Simulation summary

CH3 adsorbed on Rh(111) precovered with 2.5 Me-amd per nm², 1.57 nm² cell, Me-amd: N,N'-dimethylacetamidinate by optB88-vdW//rev-vdW-DF2 (remark: the same calculation in rev-vdW-DF2 missed its lab check on clean surfaces; the clean surface's cell may differ in width) → ΔE_ads relative to the clean surface (positive = weaker adsorption) 0.03 eV
Co(iPr-dad)2 adsorbed on Co/Si-terminated CoSi(100) precovered with 3.8 I per nm², 1.56 nm² cell, iPr-dad: 1,4-diisopropyl-1,4-diazabutadiene by optB88-vdW//rev-vdW-DF2 (remark: the same calculation in rev-vdW-DF2 missed its lab check on clean surfaces; the search may have missed a lower arrangement of the layer; it binds differently on the clean surface) → ΔE_ads relative to the clean surface (positive = weaker adsorption) -0.40 eV